| Formula | Case | Theory | Remark | ΔE_elec of the reactant complex vs. separated reactants [kJ mol⁻¹] | Electronic energy of TS1 (Si–F bond formation and 3 H transfers) relative to the separated reactants [kJ mol⁻¹] | Electronic energy of INT (adduct) relative to infinitely separated reactants [kJ mol⁻¹] | Electronic energy of the second transition state relative to the separated reactants (Si-H breaks and 2 H transfers) [kJ/mol] | Electronic energy of the product complex relative to the isolated reactants [kJ mol⁻¹] |
|---|---|---|---|---|---|---|---|---|
| aqueous cleavage of the Si-H bond of SiH(SiH3)2-H (a cluster model of silicon) by HF with acetic acid | 3 additional explicit water molecules, 1 M preassociated etchant, associative pathway | ωB97M-V/SMD//B3LYP-D4 | this method missed its lab check | -21.6 | 28.6 | 24.1 | 36.2 | -67.8 |